Calculated properties

Task: estimate the DFT-r2SCAN result for Ca₂ZnSi (P2₁/m).
Answer: total magnetic moment per atom 0.0 μ_B/atom

Task: estimate the DFT-r2SCAN result for Tb₃Rh₇Si₄ (C2/m) (remark: 4f moments left out).
Answer: total magnetic moment per atom 0.0 μ_B/atom

Task: estimate the r2SCAN+rVV10 result for rubidium hexachlorostannate (Rb₂SnCl₆) (Fm3̄m).
Answer: total magnetic moment per atom 0.0 μ_B/atom

Q: What does DFT-r2SCAN give for NiPtSn2 (P-3m1)?
A: The total magnetic moment per atom is 0.0 μ_B/atom.

Q: What does DFT-r2SCAN give for Ti₆O (P3̄1m)?
A: The total magnetic moment per atom is 0.0 μ_B/atom.

Q: What does r2SCANh give for MgTiN2 (R-3m)?
A: The total magnetic moment per atom is 0.0 μ_B/atom.

Task: estimate the DFT-r2SCAN result for NaBa₂N (R3m).
Answer: total magnetic moment per atom 0.0 μ_B/atom

Task: estimate the DFT-r2SCAN result for BaAl₂Sb₂O₇ (R32).
Answer: total magnetic moment per atom 0.0 μ_B/atom

Task: estimate the DFT-r2SCAN result for Ag2BeGeSe4 (I-4).
Answer: total magnetic moment per atom 0.0 μ_B/atom

Task: estimate the DFT-r2SCAN result for Lu₂MnSn₂ (C2/m).
Answer: total magnetic moment per atom 0.0 μ_B/atom

Q: What does DFT-r2SCAN give for iron distannide (FeSn₂) (I4/mcm)?
A: The total magnetic moment per atom is 0.0 μ_B/atom.

Task: estimate the r2SCAN+U result for Ba2VO4 (P21/c) (remark: the magnetic order is undecided).
Answer: total magnetic moment per atom 0.1 μ_B/atom

Task: estimate the DFT-HSE06 result for Gd₃FeO₆ (Cmc2₁) (remark: the magnetic order is undecided).
Answer: total magnetic moment per atom 0.9 μ_B/atom

Task: estimate the DFT-r2SCAN result for O3-NaTiO₂ (remark: the magnetic order is undecided).
Answer: total magnetic moment per atom 0.0 μ_B/atom

Q: What does r2SCAN+rVV10 give for Mg₂GaPN₄ (Pmn2₁)?
A: The total magnetic moment per atom is 0.0 μ_B/atom.

Q: What does DFT-r2SCAN give for cubic zirconia?
A: The total magnetic moment per atom is 0.0 μ_B/atom.

Task: estimate the DFT-r2SCAN result for Co₅Al₄Ge (P4/mmm) (remark: the magnetic order is undecided).
Answer: total magnetic moment per atom 0.0 μ_B/atom

Task: estimate the DFT-r2SCAN result for Ba₄Nb₂O₉ (P6₃/m).
Answer: total magnetic moment per atom 0.0 μ_B/atom

Task: estimate the DFT-r2SCAN result for BaB2S4 (Cc).
Answer: total magnetic moment per atom 0.0 μ_B/atom

As measured, CuCr2O4 (I41/amd) has a saturation moment per atom of 0.071 μB (tetragonal spinel (c/a < 1), approximate).
Task: estimate the DFT-HSE06 result for tetragonal copper chromite (I4₁/amd).
Answer: total magnetic moment per atom 0.0 μ_B/atom

Q: What does DFT-r2SCAN give for MnNi₅ (Cmmm)?
A: The total magnetic moment per atom is 1.2 μ_B/atom.

Task: estimate the optB86b-vdW result for InAsTe₃ (P2₁/m).
Answer: total magnetic moment per atom 0.0 μ_B/atom

Q: What does DFT-PBEsol give for V₃GaC₂ (P6₃/mmc)?
A: The total magnetic moment per atom is 0.0 μ_B/atom.

Task: estimate the DFT-r2SCAN result for Cs₂Hg₃I₈ (Cm).
Answer: total magnetic moment per atom 0.0 μ_B/atom